| Compound | Symmetry | Case | Theory | Remark | Relative contribution of adsorbed chlorine to the ballistic conductance [%] | Relative contribution of atomic layer 1 from the top to the ballistic conductance [%] | Relative contribution of atomic layer 2 from the top to the ballistic conductance [%] | Relative contribution of atomic layer 3 from the top to the ballistic conductance [%] | Relative contribution of atomic layer 4 from the top to the ballistic conductance [%] | Relative contribution of atomic layer 5 from the top to the ballistic conductance [%] |
|---|---|---|---|---|---|---|---|---|---|---|
| Ru (elemental ruthenium) | No. 194 | freestanding 1.07-nm-thick (0001)-oriented thin film, 5 atomic layers, with 7.9 Cl atoms/nm² adsorbed in an ordered layer on the top face, 300 K, current along [11-20], by projection on atomic spheres | r2SCAN meta-GGA | the adsorbed atoms are so close that they probably repel and overlap | 1.7 | 23.8 | 14.8 | 16.4 | 18.4 | 24.9 |